Task: estimate the HSE06 result for SiO (space group Cmcm).
Answer: calculated lowest direct bandgap 1.02 eV

Task: estimate the r2SCAN result for C5 Cr12 Ti12 (space group F4̄3m, No. 216).
Answer: average volume per atom 13.4 Å³/atom